First-principles data

With HSEsol, we obtain for a neutral vacant barium site (11-fold site) in Ba2TiSe4 in P2_1/m (cell size N_atoms = 28) a calculated maximum gap around the Fermi energy of 2.216 eV, a calculated HOMO-LUMO energy gap ΔE_HL of 0.175 eV, a total spin moment per cell of 2 μ_B and a maximum site-projected spin moment of 0.313 μ_B.

With r2SCAN+D3(BJ), we obtain for a 2D sheet of diphosphorus trisulfide in Pmn2_1 (thickness of 3 layers) an electron band mass of 1.25 m₀.

With HSE06 hybrid DFT, we obtain for the (1 1 0) SrLa4Ag5 surface in P4/mmm (8.0 Å thick) a density of states within about 0.2 eV of the Fermi energy of 0.791 states/eV per atom.

With GGA-PBEsol, we obtain for a neutral vacant fluorine site (site 3 of 6) in NaCuZr2F11 in P-1 (relative to the pure elements, supercell of 30 atoms) (remark: doubtful) a formation energy E_f of 3.16 eV.

With GGA-PBEsol, we obtain for the (1 0 1) Y5Au4Al surface in P4/mmm (10.5 Å thick) a surface energy of 1.47 J/m^2.

Calculations on a neutral vacant tellurium site (site 1 of 5) in Sb6STe8 in Cm (cell size N_atoms = 30) with HSE06+D3(BJ) yield a calculated maximum gap around the Fermi energy of 0.558 eV and a calculated HOMO-LUMO energy gap ΔE_HL of 0.558 eV.

With r2SCAN meta-GGA, we obtain for AgInSe2O8 in C2/m a cell parameter a of 8.427 Å, a b-axis lattice constant of 5.625 Å, a lattice parameter c of 7.392 Å, a density ρ of 4.821 g cm⁻³, a mean distance to the closest neighbouring atom of 1.751 Å and a β (conventional cell) of 90.82 degrees.

With HSE06 hybrid DFT, we obtain for a nickel dopant on a cobalt site (site 6 of 7) in RhCo in P3m1 (14.3% Ni substitution) a density of states within about 0.4 eV of the Fermi energy of 0.495 states/eV per atom, a spin polarization P close to the Fermi level of -33.31 %, a total spin moment per cell of 21.61 μ_B and a maximum site-projected spin moment of 2.418 μ_B.

With r2SCAN meta-GGA, we obtain for the (11-20) PdCo2NiGe2 surface in P3m1 (8.0 Å thick) a density of states within about 0.2 eV of the Fermi energy of 0.524 states/eV per atom, a spin polarization P close to the Fermi level of -18.22 % and a maximum site-projected spin moment of 1.736 μ_B.

With MACE-MPA-0 (machine-learned potential), we obtain for YNiZn4 in P-6m2 a Hill shear modulus of 51.95 GPa, a Young's modulus E in the Hill approximation of 131.0 GPa, a c11 of 156.5 GPa, a c12 of 63.33 GPa, a c13 of 54.28 GPa and a c33 of 166.5 GPa.

With MGGAC, we obtain for a neutral Se-on-S antisite in NbMoSSe3 in Pmm2 (24-atom cell) a density of states within about 0.4 eV of the Fermi energy of 0.433 states/eV per atom.

Calculations on AlInGa6Te4Se4 in P1 with DFT-LDA yield an electron band mass of 0.12 m₀.

With DFT-LDA, we obtain for the (0001) La2Pd6Al surface in R-3m (11.6 Å thick) a density of states within about 0.2 eV of the Fermi energy of 0.349 states/eV per atom.

Calculations on Sn substituting for Sb (site 2 of 7) in Ga6Al2AsSb7 in Cm (7.14% Sn) with r2SCAN meta-GGA yield a calculated maximum gap around the Fermi energy of 0.316 eV and a calculated HOMO-LUMO energy gap ΔE_HL of 0.000 eV.

With PET-OMat-S (machine-learned potential), we obtain for Rh4Ni in I4/m a c44 of 158.4 GPa, a VRH Poisson's ratio of 0.277, a longitudinal wave velocity of the polycrystalline aggregate of 5.906 km s⁻¹, a transverse wave speed c_T in a polycrystalline solid of 3.280 km s⁻¹ and a Debye temperature derived from elastic moduli of 457.2 K.

With TASK, we obtain for Tl2MnCl2Br4 in I4/mmm a maximum site-projected spin moment of 3.508 μ_B.

Calculations on the (001) surface of BiGaSe3 in P21/m (20.0 Å film) with r2SCAN+SOC (remark: doubtful: it includes the strain energy of another functional's geometry) yield a surface energy of 0.29 J/m^2.

With SevenNet-0 (machine-learned potential), we obtain for Ti5Pd3 in P4/mmm (remark: doubtful: it relaxed to a cell whose proportions differ from the given one's by over 8%) a Hill shear modulus of 19.55 GPa, a Young's modulus E in the Hill approximation of 56.20 GPa, a c11 of 164.8 GPa, a c12 of 145.0 GPa, a c13 of 136.7 GPa and a c33 of 178.1 GPa.

Calculations on K2NaTiOF5 in I4mm with r2SCAN meta-GGA yield a mean atomic volume of 14.3 Å³/atom.

With GGA-PBEsol, we obtain for CsHg2GaSe4 in I222 a lowest ω_opt(Γ) (< 0 if imaginary) of 19.20 1/cm.

Calculations on the (11-20) LaPdAuAg surface in R3m (11.5 Å thick) with r2SCAN meta-GGA yield a density of states within about 0.2 eV of the Fermi energy of 0.410 states/eV per atom.

Calculations on the (11-20) CaCu2Al surface in R3m (10.4 Å thick) with DFT-LDA yield an E_vac − E_F of 3.97 eV.

Calculations on CdPtSi in Pnma with r2SCAN meta-GGA yield a cell parameter a of 6.678 Å, a b-axis lattice constant of 3.857 Å, a lattice parameter c of 7.878 Å, a density ρ of 10.98 g cm⁻³, a mean distance to the closest neighbouring atom of 2.566 Å and a mean separation ⟨d⟩ between silicon and its 4 closest neighbors of 2.507 Å.

Calculations on the (10-10) surface of HfZrSn in P-62m (6.7 Å film) with r2SCAN meta-GGA yield a density of states within about 0.2 eV of the Fermi energy of 1.271 states/eV per atom.